First-principles data

At the SevenNet-l3i5 (machine-learned potential) level, a neutral tellurium-on-germanium antisite (site 2 of 3) in monoclinic SnGe3Te4 in Pm, no. 6 (32-atom cell, from the pure elements) (remark: doubtful: it includes the strain energy of another functional's geometry) shows an E_f of 0.6 eV.
According to r2SCAN+rVV10, a neutral indium vacancy in orthorhombic In2Ga2PAs3 in Fmm2, no. 42 (32-atom cell, from the pure elements) (remark: doubtful: it includes the strain energy of another functional's geometry) has an E_f of 3.8 eV.